First-principles data

formula; case; method; remark; quadrupole coupling C_Q of ¹¹⁵In [MHz]
low-density amorphous InGaZnO4 (5.53 g/cm³); "In atom (bonded to 6 O; 3.79 Å from the defect) at an O vacancy (charge 0; the missing O was bonded to 1 In, 1 Ga and 1 Zn; nearest metals Zn at 2.2 Å, In at 2.2 Å, Ga at 2.6 Å, Zn at 3.2 Å and Zn at 3.3 Å)"; HSE06 on r²SCAN geometries; "such values missed their lab check, which had only other elements; a learned potential made the glass; it may ionize in a larger cell; the sign means little, as η is near 1"; 240